YO (yttrium monoxide) (space group Fm-3m), (100)-oriented surface / r²SCAN+rVV10 / workfunction: 3.70 eV
CoNi3Si8 (space group Pm-3m), (111) surface, no spin / DFT-r2SCAN / workfunction: 4.83 eV